DFT results

* ordered BaZr0.5Ti0.5O3 (P4/mmm), relaxed from a Pmm2 structure: r2SCAN energy relative to the P4/mmm phase -0.03 meV per atom